First-principles data

rev-vdW-DF2//r2SCAN+rVV10 predicts that the etch step CH3Cl(g) → CH3 (on 1 O and 1 Sr) + Cl (on 2 Sr) (CH3Cl breaking its C-Cl bond) on bare SrO-terminated tetragonal SrTiO3(001) (1.21 nm² cell) (remark: not checked against measurements) has an activation barrier (from the adsorbed state) of 1.03 eV, a transition-state energy (relative to the separated reactants) of 0.63 eV and a reverse barrier of 2.35 eV. rev-vdW-DF2//r2SCAN+rVV10 predicts that the reaction N-H* + SiH2Cl2 → N-SiH2Cl* + HCl (first ligand exchange) on Si(100)-(2×1), with one NH2 and one H on each dimer, and every NH2 on the same side of the row (1.18 nm² cell) (remark: r2SCAN+rVV10 missed its lab check on barriers; a barrierless path may exist; a lower path may exist; the saddle covers only part of the step) has an activation barrier (from an intermediate) of 0.22 eV, a transition-state energy (relative to the separated reactants) of -0.19 eV and an overall barrier (largest rise from any state to a later one, desorption included) of 0.51 eV. RPBE//r2SCAN+rVV10 gives the reaction O-H* + (O)2SiCl2* → (O)3SiCl* + HCl (later ligand exchange; following O-H* + SiCl4 → O-SiCl3* + HCl and then O-H* + O-SiCl3* → (O)2SiCl2* + HCl; the grafted Si is bonded to two O of the surface) on amorphous SiO2 with 4.1 OH per nm² (1.45 nm² cell) (remark: r2SCAN+rVV10 missed its lab check on barriers; a higher saddle may lie on the way; may be largely strain; one patch of a glass that a learned potential made) an activation barrier of 2.22 eV and a reverse barrier (from the adsorbed products) of 1.18 eV. rev-vdW-DF2//r2SCAN+rVV10 predicts that the reaction Ru(dmbd)(CO)2* + H2 → Ru(dmbd)(CO)2(H2) (which leaves the surface) on amorphous Si3N4 with 4.3 NH2 and 4.3 NH per nm², carrying the product of Ru(dmbd)(CO)3 → Ru(dmbd)(CO)2* + CO (1.16 nm² cell) (remark: not checked against measurements; its edge-sharing tetrahedra may be unusually reactive; one patch of a glass that a learned potential made; the slab has a lower form) has an activation barrier (from the adsorbed state) of 1.06 eV, a transition-state energy (relative to the separated reactants) of 0.98 eV, a reaction energy (from the separated reactants to the adsorbed products) of 0.41 eV, a reaction energy (from the separated reactants to the separated products) of 0.97 eV and a desorption energy of the gaseous product of 0.56 eV. rev-vdW-DF2//r2SCAN+rVV10 predicts that the reaction SiH2Cl2(g) → SiHCl2* + H* (dissociative adsorption) at the two atoms of one dimer (bare Si and bare Si) on clean Si(001)-2×1, with one Ge atom in the nearest like top site that isn't bonded to the site (2.36 nm² cell) (remark: r2SCAN+rVV10 missed its lab check on barriers) has an activation barrier (from the adsorbed state) of 0.32 eV, a transition-state energy (relative to the separated reactants) of -0.17 eV, a reverse barrier of 2.00 eV and an overall barrier (largest rise from any state to a later one) of 0.32 eV. HSE06-D3(BJ)//r2SCAN+rVV10 with a ωB97M-V cluster correction gives the reaction H2O(g) → OH* + H* (dissociative adsorption) at the two atoms of one dimer (bare Ge and bare Ge) on otherwise H-covered Ge(001)-2×1 (2.56 nm² cell) (remark: r2SCAN+rVV10 missed its lab check on barriers) an activation barrier (from the adsorbed state) of 0.92 eV, a transition-state energy (relative to the separated reactants) of 0.29 eV and a reverse barrier of 1.71 eV. ωB97M-V//r2SCAN+rVV10 predicts that the reaction OH* + HexSH → C6H13S* + H2O (HexSH = hexanethiol) on a-HfO2 with a surface OH coverage of 6.7 per nm² (1.19 nm² cell) (remark: r2SCAN+rVV10 missed its lab check on barriers; a higher saddle may lie on the way; an approximate top, which may be no true saddle; one patch of a glass that a learned potential made) has an activation barrier (from the adsorbed state) of 0.59 eV and a transition-state energy (relative to the separated reactants) of -0.74 eV. rev-vdW-DF2//r2SCAN+rVV10 gives the reaction OH* + benzotriazole → C6H4N3* + H2O on a-Al2O3 with a surface OH coverage of 7.2 per nm² (1.11 nm² cell) (remark: r2SCAN+rVV10 missed its lab check on barriers; a higher saddle may lie on the way; includes a surface proton's move; one patch of a glass that a learned potential made; other bonds change too; the slab has a lower form) an activation barrier (from the adsorbed state) of 0.63 eV. r2SCAN+rVV10 gives the reaction Na-O + H2O → Na-OH + H-O of one molecule with one Na-O bond in amorphous-phase Na2Si2O5 (at one 2.23 Å bond picked as typical, with the attacked Na bonded to 5 O, and the leaving O to 1 Si and 3 Na at angles of 97°, 97° and 134° to the bond) (remark: barely checked against measurements; a learned potential made the glass; other bonds change too; probably about 0.2 eV too low, to judge by coupled cluster on molecules; the search is unsure in glasses with a metal; includes the molecule's move from another atom, where it may react more easily; the attacked bond doesn't fully break) an activation barrier (from the molecule's lowest state beside the bond) of 1.64 eV. HSE06-D3(BJ)//r2SCAN+rVV10 predicts that the reaction [C6H6N]* + MoCl5 → Cl* + [C6H6N]MoCl4 at a full inhibitor layer of aniline (bound by aniline + OH* → C6H6N* + H2O; 3.9 per nm²), less one molecule per cell, on amorphous Ta2O5 with 4.7 OH per nm² (1.27 nm² cell) (remark: not checked against measurements; an unconfirmed saddle; one patch of a glass that a learned potential made; the adsorbed precursor is ionized, so this holds only at about one per cell; the slab has a lower form) has an activation barrier (from the adsorbed state) of 0.42 eV. r2SCAN on r2SCAN+rVV10 geometries predicts that the reaction Si-H + H2 → Si-H + H2 of one molecule with one Si-H bond in hydrogenated a-Si containing 10 atomic percent hydrogen (represented by H12Si108) (mean over 3 typical bonds) (remark: barely checked against measurements; a learned potential made the glass; probably about 0.2 eV too low, to judge by coupled cluster on molecules) has an activation barrier (from the molecule's lowest state beside the bond) of 2.30 eV. rev-vdW-DF2//r2SCAN+rVV10 predicts that the reaction GeH4(g) → GeH3* + H* (dissociative adsorption; GeH3 goes to the C atom and H to the Si atom) at an atom of a step's edge and the lower terrace's nearest (bare C and bare Si) on 4H-SiC(0001) with single-bilayer steps and hydrogen passivation everywhere but the reaction site (2.62 nm² cell) (remark: r2SCAN+rVV10 missed its lab check on barriers; a barrierless path may exist; a lower path may exist) has an activation barrier (from the adsorbed state) of 0.08 eV, a transition-state energy (relative to the separated reactants) of -0.14 eV, a reverse barrier of 2.92 eV and an overall barrier (largest rise from any state to a later one) of 0.08 eV. RPBE//r2SCAN+rVV10 gives the reaction Ru(dmbd)(CO)3 → Ru(dmbd)(CO)2* + CO* (Ru(dmbd)(CO)3 = tricarbonyl(2,3-dimethylbutadiene)ruthenium) on clean Co(0001) surface (0.84 nm² cell) (remark: r2SCAN+rVV10 missed its lab check on barriers) an activation barrier (from the adsorbed state) of -0.05 eV and a transition-state energy (relative to the separated reactants) of 0.02 eV. rev-vdW-DF2//r2SCAN+rVV10 predicts that the reaction BuSH → SBu* + H* (by S-H scission; BuSH = butanethiol) on bare TiC(100) (1.21 nm² cell) (remark: r2SCAN+rVV10 missed its lab check on barriers) has an activation barrier (from the adsorbed state) of 0.33 eV and a transition-state energy (relative to the separated reactants) of -0.62 eV. RPBE//r2SCAN+rVV10 gives the reaction aniline → NHPh* + H* (by N-H scission) on H/Ru(0001) (θ = 1 ML, fcc hollows) (1.01 nm² cell) (remark: r2SCAN+rVV10 missed its lab check on barriers) an activation barrier (from the adsorbed state) of 2.10 eV and a transition-state energy (relative to the separated reactants) of 2.49 eV. rev-vdW-DF2//r2SCAN+rVV10 gives the reaction N-H* + MoOCl4 → N-MoOCl3* + HCl on AlN(0001) with θ(NH2) = 0.75 and θ(NH3) = 0.25 per top-layer Al atom (1.00 nm² cell) (remark: r2SCAN+rVV10 missed its lab check on barriers; an electron probably moves on adsorption; other bonds change too; the adsorbed molecule is an ion; the polar slab has an unscreened field) an activation barrier (from the adsorbed state) of 0.78 eV.